2H-MoTe2, Ti interstitial (Ti_i) by HSE06 (remark: a lower state may be missing; this method missed its lab check on levels) → zero-phonon line (ZPL) for hole capture at q = -1 0.85 eV, Franck–Condon relaxation energy on hole trapping by the -1 charge state 0.47 eV, emission maximum assuming radiative hole capture by a center of charge -1 0.39 eV, free-to-bound emission linewidth at room temperature (hole capture in charge state -1) 0.37 eV
reaction of PO(OH)2-OPO(OH)2 (phosphosilicate glass model cluster) with H3PO4 in water to break the P–O bond, explicit solvation by 3 further H2O, 1 mol dm⁻³ etchant, by an associative mechanism by ωB97M-V/C-PCM//B3LYP-D4 (remark: this method missed its lab check) → Gibbs energy change ΔG for forming the prereaction complex from the separated reactants at 25 °C -16.2 kJ mol⁻¹, activation free energy ΔG‡ from the isolated reactants to TS1 at 25 °C (H transfer with formation of the P-O bond) 85.7 kJ mol⁻¹, Gibbs free energy of the intermediate (adduct) relative to the separated reactants at 25 °C 70.7 kJ mol⁻¹, Gibbs free energy of TS2 (P–O bond cleavage with H transfer) relative to the separated reactants at 25 °C 67.3 kJ mol⁻¹, ΔG_PC relative to isolated reactants (T = 25 °C) -0.6 kJ mol⁻¹
organosilicate glass (SiCOH) with CH2 as a quarter of its bridges (modelled as Si32C16O48H32), reaction Si-C + CH3OH → Si-OCH3 + H-C of one molecule with one Si-C bond, at the bond with the lowest transition state found by r2SCAN+rVV10 (remark: barely checked against measurements; the glass is a bond-switching model; probably about 0.2 eV too low, to judge by coupled cluster on molecules) → energy barrier relative to the most stable pre-reaction complex at the bond 1.75 eV
In2O3(111) (bixbyite, Ia-3, fluorinated surface, 3.4 F/nm²), reaction In* + 3 F* + 3 Hdmae(g) → In vacancy + In(dmae)3(g) + 3 HF(g) (dmae = 2-dimethylaminoethoxide) at a top In atom (originally bonded to 3 O and 3 F), 1.78 nm^2 surface supercell by HSE06-D3(BJ)//r2SCAN+rVV10 (remark: r2SCAN+rVV10 missed its lab check on which materials etch) → energy change of the overall reaction per etched atom 5.38 eV
TaF5* + H* → TaF4* + HF* on TaSi2(10-12) (Si termination, precovered with 13.8 H per nm²), cell cross-section 1.53 nm^2 by r2SCAN+rVV10//rev-vdW-DF2 (remark: the same calculation in rev-vdW-DF2 missed its lab check on clean surfaces' barriers; the surface itself rearranges; the barrier may be too high, as the path starts above the reactants' lowest state; the layer rearranges into a higher form than its reference, and a lower one may exist; the barrier may be too low, as DFT didn't follow the whole path; DFT didn't follow the whole path) → activation barrier from reactants adsorbed at infinite separation 2.35 eV
3C-SiC [F-43m], Co interstitial (Co_i), within the relaxation time approximation at 300 K, 1 × 10^20 defects per cm^3, each with charge +1 and 2 unpaired electrons, no scattering by free carriers by r2SCAN + T-matrix and Boltzmann transport (remark: this method missed its lab check on dopants that give free carriers; the defect's scattering is probably a little low; leaves out scattering by the defect's spin or reorientation; may not be converged in the phonon mesh) → frequency below which phonons carry 50% of the heat 1.9 THz, phonon mean-free-path threshold below which 50% of heat conduction occurs 2800 nm
α-cristobalite SiO2(101) slab with single (Q3) silanols at a coverage of 4.9 nm⁻², C atom (in C4H11N2Sb; bonded to 3 H and N; C-N 1.47 Å; one of 2 alike) of the adsorbed product of the step O-Sb(NMe2)2* + H → O-Sb(NMe2)(NMeCH2)* + H2 (earlier: Sb(NMe2)3 binds at O-H and loses NMe2 as HNMe2), at a coverage of 0.61/nm² by HSE06 ΔSCF on r2SCAN+rVV10 geometries (remark: not checked against measurements; the product may have lower forms; less sure, as electrons probably drifted into a level that the hole pulls down) → core-level C 1s binding-energy shift (relative to C bonded to 3 H and N in gaseous Sb(NMe2)3) 0.33 eV
substitutional indium on an palladium site in a-Pd80Si20, average over sites by RPBE on r2SCAN geometries (remark: not checked against measurements; a learned potential made the glass; some hops end in hardly any well; only 2 sites gave a value; sites were chosen for an easy hop of the host's atom) → ΔE‡ for the hop into a neighboring Pd vacancy 0.11 eV